r2SCAN+rVV10 predicts that the AlGa3Sb4(310) surface (P-43m, #215) has a γ_surf of 0.78 J/m2.
r2SCAN gives Ir2PdF9 (P321, #150) a volume per atom of 13.6 A^3/atom.
r2SCAN predicts that the Pd2Th5(201) surface (C2/c, #15) has an electron work function of 3.32 eV.
r2SCAN predicts that the Sn2Pd2Mg(0001) surface (P-3m1, #164) has a γ_surf of 0.85 J/m2.
PBEsol, with HSE06's band energies predicts that BeHgSe2 (I-42d, #122) has a hole weighted mobility μ_w (mobility × DOS mass^(3/2)) of 36 cm²/Vs and a μ_p in the basal plane of a uniaxial (tetragonal, trigonal or hexagonal) crystal of 50 cm²/Vs.
vdW-DF-cx, for its lowest face gives TiAl3-type Ga3Ta a surface energy γ of 1.45 J/m2 and a Φ of 4.52 eV.
r2SCAN gives the NiAs-type IrSb(10-10) surface an electron work function of 4.83 eV.
r2SCAN gives TiHfN2 (R-3m, #166) a ratio of the second-largest to the largest principal plasma energy of 1, an α_sol (flat surface) of 21 %, a T_vis (daylight, 200 nm thick film) of 0.00 %, a localized surface plasmon resonance quality factor −ε_1/ε_2 at 555 nm of 2.20, a R(555 nm) of 76 % and a ΔR between polarizations at 555 nm of 2 points.